Calculated properties

* chalcopyrite ZnGeAs2 (#122), Nb incorporated on the Ge sublattice, 1 in 10: DFT-PBEsol total magnetic moment per cell 1 μ_B, largest atomic spin magnetic moment 0.541 μ_B
* chalcopyrite MgSiP2, Ir incorporated on the Mg sublattice, 1 in 10: AM05+SOC (remark: doubtful) total magnetic moment per cell 0.298 μ_B, largest atomic spin magnetic moment 0.094 μ_B, magnitude of the largest atomic orbital magnetic moment 0.029 μ_B
* trigonal LiBaInCl6 (#149), neutral interstitial Cl, 27-atom cell: DFT (r2SCAN) total magnetic moment per cell 1 μ_B, largest atomic spin magnetic moment 0.531 μ_B
* In7GaSe8 (P3m1), neutral In-on-Se antisite (site 7 of 8), 48-atom cell: r²SCANh (remark: doubtful: the moment doesn't fit the electron count, so bands are partly filled on this k-mesh) total magnetic moment per cell 0.500 μ_B, largest atomic spin magnetic moment 0.040 μ_B
* tetragonal BaLa4FeCu4O13 (#83), neutral O vacancy (next to 2 Fe), 46-atom cell: HSEsol (remark: doubtful) total magnetic moment per cell 18 μ_B
* ZnSiO3 ilmenite, Co incorporated on the Si sublattice, 1 in 14: r²SCAN+rVV10 (remark: doubtful: the run may have ended in a false, metastable or unconverged electronic or spin state) total magnetic moment per cell 5 μ_B, largest atomic spin magnetic moment 3.193 μ_B
* epsilon-InSe (P-6m2), Ni substituting for In (site 2 of 2), 1 in 16: DFT (LDA) total magnetic moment per cell 1 μ_B, largest atomic spin magnetic moment 0.681 μ_B
* tetragonal MgCdS2 (#115), Au incorporated on the Mg sublattice, 1 in 8: DFT (r2SCAN) total magnetic moment per cell 1 μ_B, largest atomic spin magnetic moment 0.308 μ_B
* SrCuTaS4 (P21/m), Pd substituting for Cu, 1 in 4: TASK total magnetic moment per cell 1 μ_B, largest atomic spin magnetic moment 0.531 μ_B
* tetragonal SiS2 (#122), Zn incorporated on the Si sublattice, 1 in 8: DFT (r2SCAN) total magnetic moment per cell 2 μ_B, largest atomic spin magnetic moment 0.220 μ_B
* orthorhombic InGa5As3Sb3 (#25), neutral Sb vacancy (site 3 of 3), 24-atom cell: DFT-PBEsol (remark: doubtful) total magnetic moment per cell 0.166 μ_B, largest atomic spin magnetic moment 0.018 μ_B
* LiNbO3-type MgTiO3 (R3c), Bi substituting for Ti, 1 in 8: mBJ total magnetic moment per cell 1 μ_B, largest atomic spin magnetic moment 0.167 μ_B
* orthorhombic Li3RhH4 (#63), neutral H vacancy (site 2 of 2), 48-atom cell: DFT (LDA) total magnetic moment per cell 0.998 μ_B, largest atomic spin magnetic moment 0.309 μ_B
* triclinic H2CuSeO5 (#2), neutral O vacancy (site 5 of 5), 36-atom cell: TASK total magnetic moment per cell 3.997 μ_B, largest atomic spin magnetic moment 0.735 μ_B
* rhombohedral RbYIn2Cl6 (#146), neutral In vacancy (site 1 of 2), 30-atom cell: DFT (r2SCAN) total magnetic moment per cell 1 μ_B, largest atomic spin magnetic moment 0.209 μ_B
* tetragonal Pd9Au2Ag (#123), Co incorporated on the Au sublattice, 1 in 4: DFT-PBEsol (remark: doubtful) total magnetic moment per cell 4.036 μ_B
* rhombohedral Al8PAs3Sb4 (#160), Sn incorporated on the Sb sublattice (site 1 of 4), 8.33% Sn: TASK (remark: doubtful) total magnetic moment per cell 0.392 μ_B, largest atomic spin magnetic moment 0.059 μ_B
* ilmenite CdSnO3, Cu incorporated on the Cd sublattice, 1 in 8: DFT-PBEsol total magnetic moment per cell 0.999 μ_B, largest atomic spin magnetic moment 0.608 μ_B
* tetragonal Ba3NiN2O (#123), S incorporated on the N sublattice, 1 in 8: v2-sregTM total magnetic moment per cell 6.958 μ_B, largest atomic spin magnetic moment 0.987 μ_B
* monoclinic Ga2Ti2O7 (#14), Zn incorporated on the Ga sublattice, 1 in 8: DFT-PBEsol (remark: doubtful) total magnetic moment per cell 0.335 μ_B, largest atomic spin magnetic moment 0.096 μ_B
* tetragonal HgCoC4N4S4 (#82), B incorporated on the C sublattice, 12.5% B: TASK total magnetic moment per cell 6.987 μ_B, largest atomic spin magnetic moment 2.890 μ_B
* rhombohedral ScNi2AsO6 (#146), Cd incorporated on the Sc sublattice, 1 in 4: DFT (r2SCAN) total magnetic moment per cell 1 μ_B, largest atomic spin magnetic moment 1.642 μ_B
* Ga7AlP2Sb6 (Cm), Sn substituting for Ga (site 4 of 7), 1 in 21: DFT (r2SCAN) (remark: doubtful: the moment doesn't fit the electron count, so bands are partly filled on this k-mesh) total magnetic moment per cell 0.750 μ_B, largest atomic spin magnetic moment 0.101 μ_B
* ZnV2O4 (P3m1), neutral O interstitial, 42-atom cell: HSE12 total magnetic moment per cell 22 μ_B, largest atomic spin magnetic moment 1.668 μ_B